Simulation summary

Compound & Case & Functional & Remark & Result \\
\hline
single Co atom on freestanding 1H-phase MoSe$_2$ monolayer with two Se vacancies on opposite faces at nearest sites & at the first-order saddle point of the penetration path & r²SCAN+rVV10 & - & magnitude of z relative to the sheet midplane 0.00 angstrom; Q$_B$(Co) -0.37 e; Hirshfeld moment on Co 1.23 Bohr magnetons; total magnetisation 1 Bohr magnetons; shortest Co–Mo distance d$_{min}$ 2.19 angstrom; ΔE$_{def}$(sheet) 2.60 eV \\
one Ca atom on free-standing pristine monolayer InSe & where it lands & r²SCAN+rVV10 & this method missed its lab check & magnitude of z relative to the sheet midplane 4.22 angstrom \\
lone Sn atom on a substrate-free pristine 1H-MoTe$_2$ single layer & at the first-order saddle point of the penetration path & r²SCAN+rVV10 & the top is a crossing of two electronic states & magnitude of z relative to the sheet midplane 1.00 angstrom; Q$_B$(Sn) 0.54 e; Hirshfeld moment on Sn 0.03 Bohr magnetons; total magnetisation 0 Bohr magnetons; shortest Sn–Te distance d$_{min}$ 2.63 angstrom; shortest Sn–Mo distance d$_{min}$ 2.67 angstrom \\
single Ir atom on freestanding 1H-phase MoTe$_2$ monolayer with two Te vacancies on opposite faces at nearest sites & at its landing site & r²SCAN+rVV10 & this method missed its lab check & magnitude of z relative to the sheet midplane 0.40 angstrom \\
one Ru atom on unsupported 1H-MoS$_2$ monolayer at 6% biaxial tensile strain with a closest pair of S vacancies split between the two faces & at the site of strongest binding & r²SCAN+rVV10 & - & magnitude of z relative to the sheet midplane 0.62 angstrom; Q$_B$(Ru) -0.43 e; Hirshfeld moment on Ru 0.00 Bohr magnetons; total magnetisation 0 Bohr magnetons; shortest Ru–Mo distance d$_{min}$ 2.36 angstrom \\
single Mn adatom on suspended graphene containing a H-passivated divacancy, one H on each of its 4 edge atoms & at the first-order saddle point of the penetration path & r²SCAN+rVV10 & - & magnitude of z relative to the sheet midplane 1.04 angstrom; Q$_B$(Mn) 1.07 e; Hirshfeld moment on Mn 3.69 Bohr magnetons; total magnetisation 3 Bohr magnetons; shortest Mn–H distance d$_{min}$ 1.83 angstrom; shortest Mn–C distance d$_{min}$ 1.97 angstrom \\
freestanding single-vacancy graphene (one C removed) with one O atom on it & at the maximum of the minimum-energy path through the sheet & r²SCAN+rVV10 & the top is no saddle, but the path's highest minimum & separation from the middle plane of the host sheet 0.20 angstrom; Bader effective charge of O -1.07 e; magnetic moment in the PAW sphere of O 0.00 μB; shortest distance between the guest O and the C atoms of the sheet 1.49 angstrom; maximal single-atom displacement in the host sheet 0.26 angstrom; energy cost of deforming the sheet 0.28 eV \\
single Mo atom on freestanding 1H-phase TaS$_2$ monolayer with two S vacancies on opposite faces at nearest sites & at the first-order saddle point of the penetration path & rev-vdW-DF2 & - & magnitude of z relative to the sheet midplane 0.00 angstrom; Q$_B$(Mo) 0.01 e; Hirshfeld moment on Mo 0.00 Bohr magnetons; total magnetisation 0 Bohr magnetons; shortest Mo–Ta distance d$_{min}$ 2.40 angstrom; shortest Mo–S distance d$_{min}$ 2.51 angstrom \\
Ag single atom on freestanding 1H-MoS$_2$ (monolayer) with a 21.8° tilt grain boundary of 5-7 dislocation cores and S-S bonds & at the first-order saddle point of the penetration path & r²SCAN+rVV10 & the path didn't fully converge & magnitude of z relative to the sheet midplane 0.38 angstrom; Q$_B$(Ag) 0.25 e; Hirshfeld moment on Ag 0.13 Bohr magnetons; total magnetisation 1 Bohr magnetons; shortest Ag–S distance d$_{min}$ 2.35 angstrom; shortest Ag–Mo distance d$_{min}$ 2.63 angstrom \\
single P atom on a freestanding h-BN monolayer with one B vacancy & landing-site geometry & r²SCAN+rVV10 & - & separation from the middle plane of the host sheet 0.95 angstrom; Bader effective charge of P 2.09 e; magnetic moment in the PAW sphere of P 0.00 μB; shortest distance between the guest P and the N atoms of the sheet 1.71 angstrom; maximal single-atom displacement in the host sheet 0.72 angstrom; total magnetization 0.00 Bohr magnetons \\
one Cr atom on free-standing monolayer 1T-ZrS2 with two S vacancies, one in each face and as close as they can be & at the transition state for passing through & r²SCAN+rVV10 & - & magnitude of z relative to the sheet midplane 0.27 angstrom; Q$_B$(Cr) 0.51 e; shortest Cr–S distance d$_{min}$ 2.39 angstrom; shortest Cr–Zr distance d$_{min}$ 2.72 angstrom; ΔE$_{def}$(sheet) 0.69 eV \\
one Rh atom on free-standing monolayer h-BN with a divacancy & at the transition state for passing through & r²SCAN+rVV10 & - & magnitude of z relative to the sheet midplane 0.24 angstrom; Q$_B$(Rh) 0.41 e; Hirshfeld moment on Rh 0.75 Bohr magnetons; total magnetisation 1 Bohr magnetons; shortest Rh–N distance d$_{min}$ 1.92 angstrom; shortest Rh–B distance d$_{min}$ 1.95 angstrom \\
one Mo atom on free-standing monolayer h-BN with a single B vacancy, at 4% biaxial tension & where it lands & r²SCAN+rVV10 & this method missed its lab check & magnitude of z relative to the sheet midplane 1.00 angstrom \\
lone Au atom on free-standing graphene with a single C vacancy, strained by +4% biaxially & at its landing site & r²SCAN+rVV10 & this method missed its lab check & magnitude of z relative to the sheet midplane 1.17 angstrom \\
lone Mo atom on a substrate-free pristine 1H-WSe$_2$ single layer & at the first-order saddle point of the penetration path & r²SCAN+rVV10 & - & magnitude of z relative to the sheet midplane 1.13 angstrom; Q$_B$(Mo) 0.76 e; Hirshfeld moment on Mo 0.00 Bohr magnetons; total magnetisation 0 Bohr magnetons; shortest Mo–Se distance d$_{min}$ 2.39 angstrom; shortest Mo–W distance d$_{min}$ 2.39 angstrom \\
lone Co atom on a substrate-free pristine 1H-WSe$_2$ single layer & at the first-order saddle point of the penetration path & r²SCAN+rVV10 & - & magnitude of z relative to the sheet midplane 1.70 angstrom; Q$_B$(Co) 0.17 e; Hirshfeld moment on Co 1.05 Bohr magnetons; total magnetisation 1 Bohr magnetons; shortest Co–W distance d$_{min}$ 2.15 angstrom; shortest Co–Se distance d$_{min}$ 2.18 angstrom \\
single Ru atom on freestanding 1H-phase TaS$_2$ monolayer with two S vacancies on opposite faces at nearest sites & at the first-order saddle point of the penetration path & rev-vdW-DF2 & - & magnitude of z relative to the sheet midplane 0.00 angstrom; Q$_B$(Ru) -0.74 e; Hirshfeld moment on Ru 0.31 Bohr magnetons; total magnetisation 0.31 Bohr magnetons; shortest Ru–Ta distance d$_{min}$ 2.35 angstrom; ΔE$_{def}$(sheet) 0.90 eV \\
one Ar atom on free-standing graphene with a ten-atom hole (two fused rings) whose 8 rim atoms each carry one H & at the maximum of the minimum-energy path through the sheet & r²SCAN+rVV10 & - & separation from the middle plane of the host sheet 0.00 angstrom; lateral separation from the defect centre 0.00 angstrom; Bader effective charge of Ar 0.00 e; shortest distance between the guest Ar and the H atoms of the sheet 2.50 angstrom; shortest distance between the guest Ar and the C atoms of the sheet 3.29 angstrom; pore expansion (mean in-plane displacement of the nearest atoms away from the guest) 0.09 angstrom \\
one Bi atom on free-standing pristine monolayer GaSe & at the transition state for passing through & r²SCAN+rVV10 & - & magnitude of z relative to the sheet midplane 0.13 angstrom; Q$_B$(Bi) 0.17 e; Hirshfeld moment on Bi 0.28 Bohr magnetons; total magnetisation 1 Bohr magnetons; shortest Bi–Ga distance d$_{min}$ 2.73 angstrom; shortest Bi–Se distance d$_{min}$ 2.80 angstrom \\
single Cd atom on freestanding 1H-phase WSe$_2$ monolayer with two Se vacancies on opposite faces at nearest sites & at the first-order saddle point of the penetration path & r²SCAN+rVV10 & - & magnitude of z relative to the sheet midplane 0.00 angstrom; Q$_B$(Cd) 0.05 e; Hirshfeld moment on Cd 0.00 Bohr magnetons; total magnetisation 0 Bohr magnetons; shortest Cd–W distance d$_{min}$ 2.57 angstrom; ΔE$_{def}$(sheet) 4.36 eV \\
one Ni atom on free-standing monolayer h-BN with a V_B + 3 O complex (single B vacancy, 3 rim atoms replaced by O) & at the first-order saddle point of the penetration path & r²SCAN+rVV10 & an electronic state is unsure & magnitude of z relative to the sheet midplane 0.00 angstrom; Q$_B$(Ni) 0.40 e; Hirshfeld moment on Ni 0.00 Bohr magnetons; total magnetisation 0 Bohr magnetons; shortest Ni–O distance d$_{min}$ 1.82 angstrom; shortest Ni–B distance d$_{min}$ 2.12 angstrom \\
one Cu atom on unsupported 1H-MoS$_2$ monolayer at 6% biaxial tensile strain with a closest pair of S vacancies split between the two faces & at its landing site & r²SCAN+rVV10 & this method missed its lab check & magnitude of z relative to the sheet midplane 1.58 angstrom \\
single Ta atom on freestanding 1H-phase NbS$_2$ monolayer with two S vacancies on opposite faces at nearest sites & at its landing site & rev-vdW-DF2 & the same calculation in r2SCAN+rVV10 missed its lab check & magnitude of z relative to the sheet midplane 1.65 angstrom \\
one Rh atom on free-standing graphene with a six-atom hole (one ring) whose 6 rim atoms are replaced by N & where it lands & r²SCAN+rVV10 & this method missed its lab check & magnitude of z relative to the sheet midplane 0.00 angstrom \\
single He atom on freestanding graphene with one N-substituted nanopore (six-carbon ring removed, all 6 rim C atoms replaced) & at the maximum of the minimum-energy path through the sheet & r²SCAN+rVV10 & - & separation from the middle plane of the host sheet 0.01 angstrom; lateral separation from the defect centre 0.00 angstrom; Bader effective charge of He -0.02 e; shortest distance between the guest He and the N atoms of the sheet 2.84 angstrom; pore expansion (mean in-plane displacement of the nearest atoms away from the guest) 0.00 angstrom; maximal single-atom displacement in the host sheet 0.00 angstrom \\
single Ag atom on freestanding 1H-phase WS$_2$ monolayer with two S vacancies on opposite faces at nearest sites & at its landing site & r²SCAN+rVV10 & this method missed its lab check & magnitude of z relative to the sheet midplane 2.25 angstrom \\
one Li atom on free-standing monolayer 1H-MoS2 with a 21.8° tilt boundary of pentagons and heptagons, with Mo-Mo bonds & where it lands & r²SCAN+rVV10 & this method missed its lab check & magnitude of z relative to the sheet midplane 2.34 angstrom \\
V adatom on free-standing graphene with a tetravacancy (one C and its three nearest neighbours removed) & at its landing site & r²SCAN+rVV10 & this method missed its lab check & magnitude of z relative to the sheet midplane 0.15 angstrom \\
single Cr atom on freestanding pristine hexagonal bilayer SiO$_2$ & at its landing site & r²SCAN+rVV10 & this method missed its lab check & magnitude of z relative to the sheet midplane 4.47 angstrom \\
single Cu atom on freestanding monolayer 1H-TaS$_2$ with a V_Ta defect & at the site of strongest binding & rev-vdW-DF2 & - & magnitude of z relative to the sheet midplane 0.26 angstrom; Q$_B$(Cu) 0.53 e; Hirshfeld moment on Cu 0.00 Bohr magnetons; total magnetisation 0 Bohr magnetons; shortest Cu–S distance d$_{min}$ 2.30 angstrom; shortest Cu–Ta distance d$_{min}$ 3.02 angstrom \\
one Rh atom on free-standing monolayer 1H-WS2 with two S vacancies, one in each face and as close as they can be & where it lands & r²SCAN+rVV10 & this method missed its lab check & magnitude of z relative to the sheet midplane 1.96 angstrom \\
one Cu atom on free-standing pristine monolayer h-BN, at 6% biaxial tension & at the transition state for passing through & r²SCAN+rVV10 & - & magnitude of z relative to the sheet midplane 0.92 angstrom; Q$_B$(Cu) 0.51 e; Hirshfeld moment on Cu 0.25 Bohr magnetons; total magnetisation 1 Bohr magnetons; shortest Cu–N distance d$_{min}$ 1.85 angstrom; shortest Cu–B distance d$_{min}$ 1.90 angstrom \\